First-principles data

compound, space group, case, functional, remark, result
MgAg14Al, No. 38, "neutral interstitial hydrogen atom, simulation box of 32 atoms", AM05, -, density of states within about 0.4 eV of the Fermi level 0.287 states/eV per atom
Pt5SSe8Te, No. 156, "neutral vacancy on the platinum sublattice (site 5 of 5), simulation box of 45 atoms", r²SCAN+D3(BJ)+SOC, -, density of states within about 0.4 eV of the Fermi level 0.261 states/eV per atom
SrMg2Rh2, No. 139, "substitutional lithium on the magnesium site, 1/10 substitution", LDA, -, density of states within about 0.4 eV of the Fermi level 0.716 states/eV per atom
TaNi3, No. 69, -, optPBE-vdW, -, density of states within about 0.4 eV of the Fermi level 0.439 states/eV per atom
Y3GeTe2, No. 12, -, vdW-DF3-opt1, -, density of states within about 0.4 eV of the Fermi level 0.338 states/eV per atom
Ta5WPt2, No. 115, -, PBEsol, -, density of states within about 0.4 eV of the Fermi level 0.980 states/eV per atom; energy of mixing from W3Pt and Ta3Pt in the Pm-3n structure -0.447 meV/atom
AuAg3, No. 139, "neutral vacancy on the silver sublattice (site 2 of 2), simulation box of 32 atoms", r2SCAN, doubtful, density of states within about 0.4 eV of the Fermi level 0.253 states/eV per atom
ordered Zr0.2Ti0.8Se2, No. 164, "neutral vacancy on the selenium sublattice (site 2 of 5), simulation box of 45 atoms", LDA, -, density of states within about 0.4 eV of the Fermi level 0.457 states/eV per atom
W2B, No. 140, "substitutional iron on the tungsten site, 6.25% Fe substitution", BEEF-vdW, -, density of states within about 0.4 eV of the Fermi level 0.536 states/eV per atom; spin polarisation near the Fermi level -7.83 %; net spin moment of the cell 1.545 μB; largest spin moment on one atom 1.662 μB
Co13Ga3, No. 38, -, EV93, -, density of states within about 0.4 eV of the Fermi level 1.051 states/eV per atom; spin polarisation near the Fermi level -65.45 %; largest spin moment on one atom 1.710 μB
TiZnIn2, P4/mmm, "Au substituting for Zn, 1 in 8", LDA, -, density of states within about 0.4 eV of the Fermi level 0.422 states/eV per atom
Y8Ge3TeSe4, R-3m, "I substituting for Se (site 1 of 2), 1 in 8", mBEEF, -, density of states within about 0.4 eV of the Fermi level 0.281 states/eV per atom
RuPt4Pd3, No. 139, "neutral vacancy on the palladium sublattice (next to 8 Pt and 4 Ru), simulation box of 32 atoms", r²SCAN+SOC, -, density of states within about 0.4 eV of the Fermi level 1.263 states/eV per atom
Sr2SnSb2, P4/mbm, "neutral Sn vacancy, 30-atom cell", OFR2, -, density of states within about 0.4 eV of the Fermi level 0.438 states/eV per atom
Mg2Au4AgZn, No. 123, -, OFR2, -, density of states within about 0.4 eV of the Fermi level 0.275 states/eV per atom
Cr3Al4, No. 139, "neutral vacancy on the chromium sublattice (8-fold site), simulation box of 35 atoms", rMS-RPBEl, -, density of states within about 0.4 eV of the Fermi level 0.508 states/eV per atom; spin polarisation near the Fermi level -14.97 %; net spin moment of the cell 8.586 μB; largest spin moment on one atom 2.220 μB